| crystal | system | method | remark | (+2/+1) charge transition level above the VBM of amorphous InGaZnO4 [eV] |
|---|---|---|---|---|
| N_O-F complex near the a-SiO2/a-InGaZnO4 interface | 6.5 Å into the amorphous InGaZnO4 from interface 1 | HISS | one site in one model; a metastable level in HSE06; includes a wider rearrangement of the stack; an unsure charge correction; its depth differs with its charge; the same calculation in HSE06 missed its lab check | 2.41 |